With r2SCAN+rVV10, we obtain for Pmmn TaNi3(001) on P4/nmm LaCuOSe(101) (remark: this method failed a lab check: work of separation) a work of separation of 1.81 J/m².
Calculations on the Ir(111)/ML ZrNCl contact with r2SCAN+rVV10 with HSE06 band edges (remark: this method failed a lab check: a barrier's change between two contacts, against spectra) yield an electron barrier of 0.534 eV and a hole barrier of 2.35 eV.
With r2SCAN+rVV10, we obtain for P63/mmc LaSeF(10-14) on P4/nmm BaHCl(001), fit 3 a work of separation of 0.529 J/m², a shortest distance across of 2.67 Å and an interface dipole of -0.0955 eV.
With r2SCAN+rVV10, we obtain for LaPd3(100) on cubic TaN(100) a work of separation of 2.46 J/m², a shortest distance across of 2.29 Å and a contact potential of 1.67 eV.
With r2SCAN+rVV10 with HSE06 band edges, we obtain for the PbZrO3(011)/BaTe2(101) heterointerface a valence offset (film less substrate) of -1.56 eV and a conduction offset (film less substrate) of 0.894 eV.
With r2SCAN+rVV10, we obtain for the GaS/WTe2 vdW heterojunction a binding energy of 14.6 meV/Å², a spacing of 3.73 Å and an interface dipole of -0.0128 eV.
Calculations on Na(111) on MoSe2(0001) with r2SCAN+rVV10 (remark: this method failed a lab check: work of separation) yield a work of separation of 0.557 J/m².
With r2SCAN+rVV10, we obtain for Fm-3m Al(100) on I23 Bi12SiO20(100) a shortest distance across of 1.73 Å and an interface dipole of 0.645 eV.
With r2SCAN+rVV10, we obtain for MgSiAs2(001) on BaSnO3(110), fit 4 a work of separation of 1.67 J/m², a shortest distance across of 1.63 Å and an interface dipole of 0.457 eV.
Calculations on SrGa4(112) on Mo3B2(100) with r2SCAN+rVV10 yield a work of separation of 3.35 J/m², a shortest distance across of 2.38 Å and a contact potential of -0.715 eV.
With HSE06 + SOC, we obtain for In0.5Ga0.5P/In0.375Al0.625As0.8125P0.1875 on GaAs(001) an electron barrier from the first layer into the second of 0.0370 eV, a hole barrier from the first layer into the second of -0.177 eV, a calculated first layer's gap of 1.94 eV and a calculated second layer's gap of 1.80 eV.
With r2SCAN meta-GGA, we obtain for Sc3Au on amorphous SiO2 (remark: a learned potential made the glass) an effective work function of 3.37 eV, a work function of the parted electrode of 3.02 eV and a unrelaxed work of separation of 3.38 J/m².
With r2SCAN+rVV10 with HSE06 band edges, we obtain for P-43m Cu3VS4(110) on I-42d CuGaS2(110) a valence offset (film less substrate) of 0.318 eV and a conduction offset (film less substrate) of 0.136 eV.
Calculations on Ti3SiC2(0001) on MgGeAs2(100) with r2SCAN+rVV10 yield a shortest distance across of 2.44 Å and an interface dipole of 0.847 eV.
With r2SCAN+rVV10 with HSE06 band edges, we obtain for the CuInO2(01-12)/NbO2(100) heterointerface a valence offset (film less substrate) of -0.443 eV and a conduction offset (film less substrate) of -0.273 eV.
With r2SCAN meta-GGA, we obtain for orthorhombic Ni3RuSi2 (space group Pmc21) a volume of 11.4 Å³ per atom.
With r2SCAN+rVV10 with HSE06 band edges, we obtain for the KI(100)/AuI(001) heterointerface a valence offset (film less substrate) of -0.694 eV and a conduction offset (film less substrate) of 1.92 eV.
Calculations on the MgI2/Mo0.5W0.5S2 vdW heterojunction with r2SCAN+rVV10 with HSE06 band edges (remark: this method failed a lab check: barrier for holes) yield a hole barrier from the lower sheet into the upper of 0.695 eV.
With HSE06 + SOC, we obtain for the Si0.59375Ge0.40625/Si0.40625Ge0.59375 interface, (001) orientation, at the in-plane lattice constant of Si0.5Ge0.5 an electron barrier from the first layer into the second of 0.187 eV, a hole barrier from the first layer into the second of -0.156 eV, a calculated first layer's gap of 0.924 eV and a calculated second layer's gap of 0.955 eV.
With r2SCAN meta-GGA, we obtain for Re3Bi on amorphous ZrO2 (remark: a learned potential made the glass) a work function of the parted electrode of 4.09 eV and a unrelaxed work of separation of 0.190 J/m².
Calculations on a CuAu(101)/PbO(001) stack with r2SCAN+rVV10 with HSE06 band edges yield an electron barrier of 0.911 eV.
Calculations on YP(100)/La2O2Se(01-11) with r2SCAN+rVV10 with HSE06 band edges (remark: this method failed a lab check: a barrier's change between two metals on one substrate) yield an electron barrier of 1.51 eV and a hole barrier of 1.75 eV.
With r2SCAN+rVV10, we obtain for NdS(100) on Bi2O2Se(103) (remark: this method failed a lab check: work of separation) a work of separation of 1.40 J/m².
With r2SCAN meta-GGA, we obtain for rock-salt HfC (space group Fm-3m) a formation energy of -1.09 eV per atom. Experiment gives HfC (Fm-3m) a formation enthalpy of -55 kcal/mol (cubic face-centered).